{"compound": "NbTiMoN3", "space_group": "#38", "system": "-1.6% biaxial strain in the (001) plane", "method": "r²SCAN", "volume [Å³/atom]": 10}
{"compound": "ordered Hf0.5Zr0.5Si0.5Ge0.5O4", "space_group": "#119", "system": "+3.6% biaxial strain in the (001) plane", "method": "GGA-PBE", "volume [Å³/atom]": 12}